Simulation summary

Q: What does r²SCAN give for H interstitial defect in amorphous InGaZnO4 (charge: -1, geometry: hydroxyl, O–Zn: 1.96 Å, O–Ga: 2.01 Å, H to next O: 1.81 Å) (remark: a learned potential made the glass; this method's wavenumbers just missed their lab check)?
A: The harmonic wavenumber of the O–H stretching mode is 3406 cm-1, the O–H bond length is 0.980 Å and the H Bader charge is 0.61 e.